{"compound": "Cr segregated at the Σ5 (210)[001] symmetric tilt grain boundary in fcc Rh", "system": "substituting for Rh 2.8 Å from the boundary plane, one solute atom per 0.81 nm²", "method": "r2SCAN", "remark": "this method missed its lab check", "ΔE_seg (bulk Rh substitutional reference, negative = exothermic segregation) [eV]": -0.02}